r2SCAN+U+rVV10 predicts that WCl4 [P21/c] has a density of 4.55 g/cm³ and an energy above competing phases of 65 meV/atom. Measurements on WCl4 (C2/m) find a density of 4.62 g/cm³ (288 to 298 K). r2SCAN meta-GGA gives NaPbCu2F7 [Cc] a density of 5.50 g/cm³, an energy above competing phases of 18 meV/atom and a cohesive energy of 3.86 eV/atom. r2SCAN+rVV10 gives AcZn2GeSi [I4mm] a density of 7.55 g/cm³, an energy above competing phases of 33 meV/atom, a cohesive energy of 3.67 eV/atom and a states at Fermi level of 0.37 per eV per atom. r2SCAN meta-GGA predicts that Cu11O6 [C2/m, monoclinic] has a density of 6.04 g/cm³, an energy above competing phases of 58 meV/atom, a cohesive energy of 4.00 eV/atom and a states at Fermi level of 0.50 per eV per atom. r2SCAN meta-GGA predicts that Sc3AlO6 [R-3] has a density of 3.90 g/cm³, an energy above competing phases of -1 meV/atom and a cohesive energy of 6.99 eV/atom. r2SCAN+rVV10 predicts that PrZrAs [I4/mmm, tetragonal] has a density of 7.10 g/cm³, an energy above competing phases of 45 meV/atom and a states at Fermi level of 0.65 per eV per atom. r2SCAN meta-GGA gives EuAgIn [Imm2] a density of 7.93 g/cm³, an energy above competing phases of -1 meV/atom, a cohesive energy of 2.96 eV/atom and a states at Fermi level of 0.72 per eV per atom. r2SCAN meta-GGA predicts that LiHS [P4/nmm, tetragonal] has a density of 1.29 g/cm³ and a cohesive energy of 3.13 eV/atom. As measured, LiHS (P42/mmc) has a density of 1.38 g/cm³.